Calculated properties

According to PBEsol ΔSCF on r²SCAN+rVV10 geometries, a surface Ru atom (bonded to H, 6 Al and 4 Ru, and to C of the adsorbate; 0.1 Å above the adsorbate-free surface's top heavy atom) beside reacted ZnEt2 (split into C2H5Zn (on Ru) and C2H5 (on Ru)) on bare RuAl(110) (coverage 1.00 per nm²) (remark: its lab check passed, but had no case like this; other products may be lower) has a XPS chemical shift of Ru 3d5/2 from the substrate component of 0.08 eV.